1. Ba5AuZn4 in P4/mmm: HSE06 hybrid DFT density of states N(E) averaged over approximately EF ± 0.2 eV 0.802 states/eV per atom
2. Pb5ZnSTe5 in P3m1, on the lattice of Hg5ZnSTe5: DFT (PBEsol) density of states N(E) averaged over approximately EF ± 0.4 eV 0.275 states/eV per atom
3. MnCu2 in P21/m: PBEsol+DMFT largest paramagnetic-state d-shell local moment at long times 3.289 μ_B, instantaneous d-shell moment (maximum over sites) 3.486 μ_B
4. ScPt5Sb in P4/mmm, +1.2% uniaxial strain along [100]: OFR2 density of states N(E) averaged over approximately EF ± 0.2 eV 0.163 states/eV per atom, elastic strain energy 1.210 meV atom⁻¹, longitudinal stress in uniaxial tension (+) or compression (−) 1.937 GPa
5. Y2Sc2O in P4/mmm, at 8 GPa: DFT (PBEsol) V/N 19.0 Å³ per atom
6. CsLiTeBr4Cl2 in C2, at 2 GPa: HSE06 hybrid DFT volumetric strain -12.60 %
7. ScHf2Fe9 in R-3m, -3% uniaxial strain along [0001]: DFT (PBEsol) average lateral strain 0.926 %
8. Ru3CuZn4 in Cmcm: PET-OMat-S (machine-learned potential) (remark: without LO-TO splitting) maximum zone-center phonon frequency (no LO-TO splitting) 255 1/cm